cubic Co [Fm-3m], Pd_Co defect
functional: RPBE
remark: this method missed its lab check
formation energy relative to the unstrained crystal at -1.5% hydrostatic volume strain: 94 meV
formation energy relative to the unstrained crystal at +1.5% hydrostatic volume strain: -90 meV
change in defect formation energy at -2% biaxial strain in the (111) plane: 196 meV
change in defect formation energy at +2% biaxial strain in the (111) plane: -166 meV
ΔEf at -1% strain under uniaxial stress along [100]: 17 meV
ΔEf at +1% strain under uniaxial stress along [100]: -16 meV

beta-Si3N4, C_i defect, charge +3, spin 1/2, about Cs symmetry, nucleus: N with 3 Si at 1.72 to 1.75 Å, 2.61 Å from the atom with the most spin
functional: HSE
¹⁴N A-tensor eigenvalue of smallest magnitude: 3.02 MHz
intermediate-magnitude principal value of the ¹⁴N hyperfine tensor: 3.06 MHz
principal ¹⁴N hyperfine coupling constant of largest magnitude: 6.48 MHz
core contribution to A_iso(¹⁴N): -0.74 MHz

InGaZnO4 (R3m) with Sc on 25% of the Ga sites (3.1×10²¹ cm⁻³), crystal with Ga and Zn in separate layers, periodic array of neutral dopants, at the undoped r2SCAN lattice, no spin-orbit coupling
functional: TASK on r²SCAN geometries
remark: the same calculation in HSE06 missed its lab check
calculated doping-induced band gap change between the host-like band edges: 0.270 eV

orthorhombic Nb5B6 [Cmmm], r2SCAN-relaxed structure, a < c < b
functional: r²SCAN
Sharvin conductance per unit area through the (001) plane: 0.567 ×10¹⁵ S/m²
Sharvin conductance per unit area through the (100) plane: 0.626 ×10¹⁵ S/m²
Sharvin conductance per unit area through the (010) plane: 0.581 ×10¹⁵ S/m²
Sharvin conductance per unit area through the (110) plane: 0.627 ×10¹⁵ S/m²
Sharvin conductance per unit area through the (101) plane: 0.584 ×10¹⁵ S/m²
Sharvin conductance per unit area through the (011) plane: 0.567 ×10¹⁵ S/m²

monoclinic HfO2 [P2_1/c], Tc incorporated on the Hf sublattice, net spin 2 μB at charge +1 and 3 μB at charge 0
functional: DD-r²SCAN
remark: the host also self-traps holes; such barriers missed their lab check, and real ones can be far lower
Marcus-theory energy barrier to hole capture, initial charge 0: 0.07 eV

amorphous SiO2 with 4.1 OH per nm², reaction [C4H12NSi]* + Ru(dmbd)(CO)3 → [C4H12NSi]Ru(dmbd)(CO)2* + CO (Ru(dmbd)(CO)3 = tricarbonyl(2,3-dimethylbutadiene)ruthenium) at a full inhibitor layer of bis(dimethylamino)dimethylsilane (bound by SiMe2(NMe2)2 + H* → SiC4H12N* + C2H7N; 2.1 per nm²), 1.45 nm² cell, gas at 10 Pa
functional: transition-state theory on rev-vdW-DF2//r²SCAN+rVV10
remark: not checked against measurements; an unconfirmed saddle; one patch of a glass that a learned potential made; the slab has a lower form; with estimated vibrations
Ea(from adsorbed state, 250 °C) in the Arrhenius rate law: 1.83 eV
common logarithm of the forward reaction rate coefficient (per second, from the adsorbed state) at 250 °C: -6.6
log10 of the back-reaction rate constant in s⁻¹ at 250 °C: 7.6
log10 of the reactive sticking probability at 250 °C: -19.6

gas-phase abstraction Ru(cymene)(tmm) + H → Ru(cyclo[C(C(CH3)2)CHCHC(CH3)CHCH])(tmm) + H2, cymene: p-cymene, tmm: trimethylenemethane
functional: ωB97M-V//ωB97X-D3(BJ)
remark: this method missed its lab check on transition metals' reaction enthalpies
enthalpy change of the reaction at 298 K: -62.0 kJ mol⁻¹
ΔG of reaction at 100 °C and 1 bar: -70.0 kJ mol⁻¹
ΔG of reaction at 200 °C and 1 bar: -72.2 kJ mol⁻¹
ΔG of reaction at 300 °C and 1 bar: -74.4 kJ mol⁻¹
ΔG of reaction at 400 °C and 1 bar: -76.7 kJ mol⁻¹

Σ25 (430)[001] symmetric tilt grain boundary in fcc Ag
functional: r²SCAN + Landauer transport
remark: this method missed its lab check
specific resistance (resistance × area): 0.0893 fΩ m²
R̄: 7.46 %
Landauer conductance divided by cross-sectional area: 0.8356 ×10¹⁵ S/m²

hexagonal TaN [P-6m2], free-standing 0.73 nm diameter [10-10] nanowire, 20 atoms per unit cell, composition Ta10N10
functional: PBEsol on rescaled r²SCAN geometries
max. site magnetic moment: 0.30 μ_B
minimum local magnetic moment (negative if antiparallel to the largest): -0.03 μ_B
Σμ_i over all atoms in the 20-atom cell: 0.95 μ_B

reaction Co(tmeda)Cl2* + SiCl3* → Co(tmeda)Cl* + SiCl4* on Co/Si-terminated CoSi(100), tmeda: tetramethylethylenediamine
functional: optB88-vdW//rev-vdW-DF2
remark: the same calculation in rev-vdW-DF2 missed its lab check; the saddle has no imaginary mode on a rigid slab; the barrier may be far too high, as the path may not begin at the reactant's lowest pose
energy barrier measured from the isolated adsorbed reactants: 1.95 eV

water-induced Ge–O bond scission in aqueous Ge(OH)3-OGeH3 (a molecular model of GeO2), extra explicit H2O: 3, medium: pure water, mechanism: associative
functional: LC-ωPBE-D3(BJ)/SMD//B3LYP-D4
remark: this method missed its lab check
maximum Gibbs energy rise from the reactants or any minimum to a later transition state at 25 °C: 67.6 kJ mol⁻¹
decadic logarithm of the Eyring–Polanyi rate per bond in s⁻¹ at 25 °C in neat water: 0.9

free-standing (010) slab of polar orthorhombic (Pca21) Hf0.5Zr0.5O2 with 6 cation layers, -3% in-plane biaxial strain, no adsorbates, polar axis along [001], Hf and Zr on alternating planes
functional: PBEsol in Quantum ESPRESSO on r²SCAN+rVV10 geometries
remark: not checked against measurements
specific surface energy (mean of both faces, relative to the equally strained crystal): 1.91 J/m^2

polar orthorhombic (Pca21) Hf0.5Zr0.5O2 with Sc on 6.25% of the cation sites and compensating vacancies on 1.56% of the O sites, (001) film, biaxial strain ε = +1%, one quasi-random cation arrangement in a Hf15Zr15Sc2O63 cell
functional: r²SCAN+rVV10
CN_eff(O): 3.4
average length of bonds to O: 2.142 Å

Co on W's site beside a vacancy of Se in free-standing monolayer 2H-WSe2
functional: r²SCAN+rVV10
remark: such values missed their lab check
(-/2-) defect level above the top of the valence band: 1.87 eV
(-/2-) defect level below the bottom of the conduction band: -0.17 eV
ε(-1/-2) vs. vacuum: -3.47 eV

chlorine-terminated Si(110) surface, reaction SiH4(g) + Cl* → H* + SiH3Cl(g) (exchange with a surface group; the two bonds swap partners) at a surface Si atom, periodic surface cell, 1.25 nm²
functional: r²SCAN+rVV10
remark: includes the strain of a crowded layer
H-Si internuclear distance across the new bond in the optimized product structure: 1.48 Å

one Al atom on free-standing monolayer 1H-MoS2 with two S vacancies, one in each face and as close as they can be
functional: rev-vdW-DF2 on r²SCAN+rVV10 geometries
remark: the same calculation in r2SCAN+rVV10 missed its lab check
−ΔE_ads at the most stable site, relative to the free atom: 2.22 eV
transition-state energy for penetration relative to the free atom: 0.18 eV
energy of the most strongly bound site measured from the adatom state on the pristine sheet: -0.72 eV
energy of the penetration transition state referenced to the adatom on the pristine sheet: 1.67 eV

gas-phase reaction CH3CH2SH + Si(CH3)(OSiH3)3 → CH4 + Si(OSiH3)3(SCH2CH3), second reactant: a molecular model of a methyl; surface modeled: a low-k organosilicate
functional: PW6B95-D3(BJ)//ωB97X-D3(BJ)
remark: not checked against measurements
enthalpy change of the reaction at 298 K: -56.2 kJ mol⁻¹

2H-WS2 [P63/mmc], N on S's site, with the pure elements as reservoirs
functional: r²SCAN+rVV10 with HSE06 band edges
remark: not checked against measurements
formation energy (EF = Eg/2): 1.22 eV
defect charge state q (EF at midgap): -1 e

cubic KTaO3 [Pm-3m]
functional: r²SCAN+rVV10 with PBEsol's Born charges and ε∞
remark: this method missed its lab check; the soft mode is very sensitive to the pseudopotentials
static dielectric constant (at 0 K): 225.0

a free-standing (110) film of 4 cation layers cut from rutile (P42/mnm) TiO2, 2×1 cell, with 4 HF taken up on each face per 38 Å² cell
functional: r²SCAN+rVV10
remark: not checked against measurements
mean net Bader charge of surface O coordinated to 3 metal atoms: -1.18 e
average M–OH bond length for surface OH coordinated to 2 cations: 1.95 Å
mean Bader charge qB of surface OH species shared by 2 metal centres: -0.54 e
average net Bader charge of surface H2O not coordinated to any cation: 0.09 e

subsurface interstitial F under the Al/Sc-terminated Al3Sc(111) surface, the most weakly bound atom of an adsorbed layer of 4.6 F atoms/nm² (4 per cell), with the others left on the surface, most stable site up to 2.15 Å deep
functional: r²SCAN+rVV10 on rescaled rev-vdW-DF2 geometries
remark: the same calculation in rev-vdW-DF2 missed its lab check on pure metals; metastable, as a structure with another adatom moved lies lower
ΔE relative to on-surface F: 1.43 eV

C11b MoSi2(110) / 4 atomic planes of bcc Mo(110) / C11b MoSi2(110) junction, written from the bottom layer up, lattice-matched with 4:10:4 surface cells, strains up to 0.9%, close-packed rows misoriented by 4° at the lower interface and 4° at the upper
functional: PBEsol + Landauer transport
remark: the same calculation in r2SCAN missed its lab check on sharp joins of pure metals; an idealized interface; sensitive to the cell, as the crystal has few channels
specific resistance (resistance × area): 18.7 fΩ m²
R̄: 69.2 %
Landauer conductance divided by cross-sectional area: 0.03703 ×10¹⁵ S/m²

threefold-coordinated Si atom bonded to two Si and one O, close to the interface of HfO2/SiO2 on Si(001), 0.6 Å into the Si from interface 1, the upper (001) face of Si against SiO2, total charge 0, reaction: Si• + HCl → Si-Cl + H
functional: r²SCAN+rVV10 + transition-state theory with a kT/h prefactor
remark: one path at one site in one model; the released atom ends up bonded, not free; not checked against measurements
lg(kf/s⁻¹), ZPE-corrected, at 125 °C: 9.3
lg(kf/s⁻¹), ZPE-corrected, at 400 °C: 11.0

gas-phase reaction TaCl5 + NH3 → TaCl4(NH2) + HCl
functional: transition-state theory on PBE0-D3(BJ)
remark: not checked against measurements; the barrier from the reactants' complex may be much higher
log10 of the pseudo-first-order rate constant in s⁻¹ at 100 Pa of co-reactant and 200 °C: -0.1
log10 of the pseudo-first-order rate constant in s⁻¹ at 100 Pa of co-reactant and 300 °C: 0.5
log10 of the pseudo-first-order rate constant in s⁻¹ at 100 Pa of co-reactant and 400 °C: 0.8

B-Y co-doped wurtzite AlN with 8.33% B and 8.33% Y on the cation sites, no applied stress, one SQS realization with cell contents Al40B4Y4N48
functional: r²SCAN+rVV10
density ρ: 3.526 g/cm3
effective polar phonon frequency for E ⊥ c: 605 cm^-1
effective IR-active phonon frequency for E ∥ c: 569 cm^-1

bare GaN(10-10), C atom (bonded to H and 2 C; one of 5 alike) of intact adsorbed aniline, coverage 1.01 per nm²
functional: r²SCAN ΔSCF on r²SCAN+rVV10 geometries
remark: not checked against measurements
core-level C 1s binding-energy shift (relative to C bonded to H and 2 C in gaseous aniline, 1.39 and 1.40 Å from its heavy neighbours): 0.36 eV
initial-state part of the C 1s shift (relative to C bonded to H and 2 C in gaseous aniline, 1.39 and 1.40 Å from its heavy neighbours): 1.69 eV
final-state (screening) part of the C 1s shift (relative to C bonded to H and 2 C in gaseous aniline, 1.39 and 1.40 Å from its heavy neighbours): -1.33 eV

hexagonal Ti5Si3 [P6_3/mcm], V_Ti defect, Ti(4d) site
functional: r²SCAN + dilute-defect thermodynamics
remark: not checked against measurements; its electronic state is unsure
E_f,eff (low T, stoichiometric composition): 2.71 eV

oxygen vacancy (V_O) in amorphous gallium zinc oxide with Ga:Zn = 5:1, site average
functional: HSE
remark: a learned potential made the glass; not checked against measurements; only 4 of 32 sites gave a value; in r2SCAN it would probably ionise first at some sites
lowest single-hop barrier (charge 0, the O about it rearrange, while its electrons stay on the same two metals): 1.25 eV

pristine (100) surface of TiN, reaction Hf(NMe2)4 → C8H23HfN4* + H* (by C-H scission, on the surface's metal atoms; Hf(NMe2)4 = tetrakis(dimethylamido)hafnium) at a full inhibitor layer of aniline (bound by aniline → C6H6N* + ½ H2; 4.5 per nm²), surface cell area 1.78 nm², p = 10 Pa
functional: transition-state theory on rev-vdW-DF2//r²SCAN+rVV10
remark: not checked against measurements; from a constrained structure, not a true saddle; its electronic state is in doubt; the final products' energy is unknown; with estimated vibrations
log10 of net reaction events per site per second at 150 °C, disregarding competing reactions: -42.5
log10 of net reaction events per site per second at 250 °C, disregarding competing reactions: -35.8
log10 of net reaction events per site per second at 350 °C, disregarding competing reactions: -31.3

am-InGaZnO4, Ga atom (bonded to 4 O at 1.80 to 1.91 Å), pristine structure from quench run 8
functional: r²SCAN
remark: such values missed their lab check; a learned potential made the glass; the sign means little, as η is near 1
⁷¹Ga QCC (C_Q): -16.3 MHz
quadrupole asymmetry parameter η: 0.96

4H-SiC [P6_3mc], B_C defect, lowest-energy configuration for each charge state
functional: r²SCAN
remark: not checked against measurements
minimum principal component of the elastic dipole tensor for q = 0 (positive = expansive): 0.9 eV
P2 (q = 0), elastic dipole tensor eigenvalue with P1 ≤ P2 ≤ P3 (positive for expansion): 9.7 eV
largest eigenvalue of the defect force-dipole tensor at charge 0 (positive when the defect expands the lattice): 9.9 eV

amorphous gallium zinc oxide (Ga:Zn = 2:1 in atomic ratio) with interstitial hydrogen, simulation cell of 168 atoms, sample ID 7
functional: HISS + transition-state theory with r²SCAN prefactors
remark: a learned potential made the glass; the activation energy is too high, to judge by measurements
log10 of the defect diffusion coefficient in cm²/s for charge state +1 at 100 °C: -19.1
log10 of the defect diffusion coefficient in cm²/s for charge state +1 at 200 °C: -15.4
log10 of the defect diffusion coefficient in cm²/s for charge state +1 at 300 °C: -13.0
log10 of the defect diffusion coefficient in cm²/s for charge state +1 at 400 °C: -11.3